Calculated properties

tetragonal Ga$_{2}$Rh$_{3}$V (space group P4/mmm) was studied in SevenNet-l3i5 (machine-learned potential) (remark: without LO-TO splitting), where its highest-frequency Γ mode without LO–TO splitting equals 270 cm-1.

The (110) facet of orthorhombic AsCaPt (space group Pmc2$_{1}$) (11.7 Å film) was studied in DFT (PBEsol), where its electron affinity (EA) equals 3.62 eV.

Ag at the Ir position ($\mathrm{Ag_{Ir}}$) (site 2 of 3) in orthorhombic Ir$_{5}$PtW$_{2}$ (space group Amm2) (1 in 20) was studied in hybrid DFT (HSE06), where its N(E) within ~0.4 eV of E$_{F}$ equals 0.489 states/eV per atom.

The (100) facet of tetragonal Ti$_{5}$WZn$_{2}$ (space group I4/mmm) (9.0 Å film) was studied in DFT (r2SCAN), where its work function Φ equals 4.29 eV.

The (001) surface of Au2Ag3 (space group C2/m) (13.6 Å film) was studied in MS1, where its work function Φ equals 4.22 eV.

Within r2SCAN+rVV10, Ga at the W position ($\mathrm{Ga_{W}}$) in monoclinic strontium tungstate (space group C2/c) (1 in 4) is found to have a substitution energy E$_{sub}$ of 9.12 eV.

W at the Zr position ($\mathrm{W_{Zr}}$) (16-fold site) in monoclinic CuN$_{2}$Zr$_{4}$ (space group P2$_{1}$/m) (1 in 16) was studied in DFT (r2SCAN), where its a-axis lattice constant equals 3.308 Å, its length of lattice vector b equals 11.49 Å, its lattice constant c equals 5.778 Å, its average distance from the dopant site to its 2 nearest neighbors equals 2.131 Å and its per-atom volume change ΔV/V$_{0}$ equals -1.782 %.

Within rev-vdW-DF2, the (010) facet of monoclinic Mg$_{2}$Te$_{3}$Zn (space group Cc) (6.7 Å film) is found to have an electron affinity (EA) of 3.69 eV.